Computed values

With r2SCAN, we obtain for Ca4Au2N [I4/mmm] a plasma frequency of 2.87 eV, a rms Fermi velocity of 4.96 ×10⁵ m/s, a resistivity times mean free path of 32.0 ×10⁻¹⁶ Ω m², a lowest plasma frequency of 2.49 eV, a highest plasma frequency of 3.04 eV and a resistivity times mean free path along best axis of 28.2 ×10⁻¹⁶ Ω m².

With r2SCAN, we obtain for TiCo4Sn [#216] a states at Fermi level with spin-orbit coupling of 0.91 per eV per atom.

With r2SCAN, we obtain for Y5Pd2Al4 [#55] a width of hyperbolic range of 0.00 eV and a mean interband ε2 from 800 to 2500 nm of 35.

With r2SCAN, we obtain for Ca2PdZn16 [#160] a states at the Fermi level per eV per atom of its element (Ca 3d) of 0.63, a states at the Fermi level per eV per atom of its element (Pd 4d) of 0.18 and a states at the Fermi level per eV per atom of its element (Zn 3d) of 0.008.